Task: estimate the HSE06 result for PtGa₂MoO₆ (Cmmm, no. 65).
Answer: volume 10.5 Å3/atom

Task: estimate the r2SCAN+U+rVV10 result for MnTcBr₆ (Imm2, no. 44).
Answer: volume 28.9 Å3/atom